Calculated properties

* MnPdNi (space group No. 12), 2.5 GPa: PBEsol+DMFT largest lasting magnetic moment of any d shell in the paramagnetic regime 3.794 Bohr magnetons, largest equal-time local magnetic moment of any d shell 3.906 Bohr magnetons
* Sr₈Ir₄CoPd₃ (space group No. 160): PBEsol+DMFT largest lasting magnetic moment of any d shell in the paramagnetic regime 1.252 Bohr magnetons, largest equal-time local magnetic moment of any d shell 1.684 Bohr magnetons, ratio of the quasiparticle effective mass to the band mass 2.443
* RuPt₆Ni (space group No. 123), constrained to the RuIr₆Ni lattice: PBEsol+DMFT largest lasting magnetic moment of any d shell in the paramagnetic regime 0.407 Bohr magnetons, largest equal-time local magnetic moment of any d shell 1.628 Bohr magnetons, ratio of the quasiparticle effective mass to the band mass 1.313
* TiV₃SSe₇ (space group No. 6): PBEsol+DMFT largest lasting magnetic moment of any d shell in the paramagnetic regime 0.750 Bohr magnetons, largest equal-time local magnetic moment of any d shell 1.883 Bohr magnetons, ratio of the quasiparticle effective mass to the band mass 1.636
* SrPdPt₂O₆ (space group No. 65): PBEsol+DMFT largest lasting magnetic moment of any d shell in the paramagnetic regime 0.007 Bohr magnetons, largest equal-time local magnetic moment of any d shell 0.848 Bohr magnetons
* rhombohedral LaCuO₃, biaxial ε∥ = -0.5%, (0001) plane: PBEsol+DMFT largest lasting magnetic moment of any d shell in the paramagnetic regime 0.103 Bohr magnetons, largest equal-time local magnetic moment of any d shell 0.941 Bohr magnetons, ratio of the quasiparticle effective mass to the band mass 1.319
* L10 NiFe, [001]–[110] shear strain: +2.25%: PBEsol+DMFT largest lasting magnetic moment of any d shell in the paramagnetic regime 2.077 Bohr magnetons, largest equal-time local magnetic moment of any d shell 2.498 Bohr magnetons
* VAg₅ (space group No. 10), 3 GPa: PBEsol+DMFT largest lasting magnetic moment of any d shell in the paramagnetic regime 3.484 Bohr magnetons, largest equal-time local magnetic moment of any d shell 3.621 Bohr magnetons
* Fe₂Pt₃Ni₂ (space group No. 107): PBEsol+DMFT largest lasting magnetic moment of any d shell in the paramagnetic regime 2.512 Bohr magnetons, largest equal-time local magnetic moment of any d shell 2.772 Bohr magnetons
* Ti₅Cr₃C₂N₂ (space group No. 5), constrained to the Ti₅Mo₃C₂N₂ lattice: PBEsol+DMFT largest lasting magnetic moment of any d shell in the paramagnetic regime 1.497 Bohr magnetons, largest equal-time local magnetic moment of any d shell 2.515 Bohr magnetons, ratio of the quasiparticle effective mass to the band mass 2.126
* MnFeNi₆ (space group No. 123): PBEsol+DMFT largest lasting magnetic moment of any d shell in the paramagnetic regime 3.435 Bohr magnetons, largest equal-time local magnetic moment of any d shell 3.616 Bohr magnetons
* TiZnGa (space group No. 194): PBEsol+DMFT largest lasting magnetic moment of any d shell in the paramagnetic regime 0.137 Bohr magnetons, largest equal-time local magnetic moment of any d shell 1.696 Bohr magnetons, ratio of the quasiparticle effective mass to the band mass 1.200
* TiZn₂Al₅ (space group No. 12): PBEsol+DMFT largest lasting magnetic moment of any d shell in the paramagnetic regime 0.132 Bohr magnetons, largest equal-time local magnetic moment of any d shell 1.673 Bohr magnetons, ratio of the quasiparticle effective mass to the band mass 1.067
* MnFePdNi5 (space group Amm2): PBEsol+DMFT largest lasting magnetic moment of any d shell in the paramagnetic regime 3.649 Bohr magnetons, largest equal-time local magnetic moment of any d shell 3.786 Bohr magnetons
* SrFe₂HfO₆ (space group No. 187): PBEsol+DMFT largest lasting magnetic moment of any d shell in the paramagnetic regime 4.828 Bohr magnetons, largest equal-time local magnetic moment of any d shell 4.845 Bohr magnetons
* Y2Ni3InGe4 (space group P-4m2): PBEsol+DMFT largest lasting magnetic moment of any d shell in the paramagnetic regime 0.061 Bohr magnetons, largest equal-time local magnetic moment of any d shell 0.981 Bohr magnetons, ratio of the quasiparticle effective mass to the band mass 1.161
* CoNi₃Ag₂ (space group No. 156): PBEsol+DMFT largest lasting magnetic moment of any d shell in the paramagnetic regime 1.284 Bohr magnetons, largest equal-time local magnetic moment of any d shell 1.770 Bohr magnetons, ratio of the quasiparticle effective mass to the band mass 2.852
* LuMnOTe₂ (space group No. 12), constrained to the LaMnOTe₂ lattice: PBEsol+DMFT largest lasting magnetic moment of any d shell in the paramagnetic regime 4.290 Bohr magnetons, largest equal-time local magnetic moment of any d shell 4.349 Bohr magnetons
* CrMoP2 (space group P-6m2), P-6m2 order with 6% unlike pairs: PBEsol+DMFT largest lasting magnetic moment of any d shell in the paramagnetic regime 0.373 Bohr magnetons, largest equal-time local magnetic moment of any d shell 1.970 Bohr magnetons, ratio of the quasiparticle effective mass to the band mass 1.302
* PdNi₂Zn (space group No. 123): PBEsol+DMFT largest lasting magnetic moment of any d shell in the paramagnetic regime 0.404 Bohr magnetons, largest equal-time local magnetic moment of any d shell 0.998 Bohr magnetons, ratio of the quasiparticle effective mass to the band mass 2.618
* HfVSn₂S₈ (space group No. 156), +1% biaxial strain parallel to (0001), zero out-of-plane strain: PBEsol+DMFT largest lasting magnetic moment of any d shell in the paramagnetic regime 1.082 Bohr magnetons, largest equal-time local magnetic moment of any d shell 1.944 Bohr magnetons, ratio of the quasiparticle effective mass to the band mass 2.011
* dichromium nitride (space group No. 60): PBEsol+DMFT largest lasting magnetic moment of any d shell in the paramagnetic regime 0.473 Bohr magnetons, largest equal-time local magnetic moment of any d shell 2.048 Bohr magnetons, ratio of the quasiparticle effective mass to the band mass 1.538
* nickel diselenide (space group No. 194): PBEsol+DMFT largest lasting magnetic moment of any d shell in the paramagnetic regime 0.083 Bohr magnetons, largest equal-time local magnetic moment of any d shell 1.056 Bohr magnetons, ratio of the quasiparticle effective mass to the band mass 1.208
* Nb₆GaSn (space group No. 200), constrained to the Nb₆GaGe lattice: PBEsol+DMFT largest lasting magnetic moment of any d shell in the paramagnetic regime 0.170 Bohr magnetons, largest equal-time local magnetic moment of any d shell 1.733 Bohr magnetons, ratio of the quasiparticle effective mass to the band mass 1.127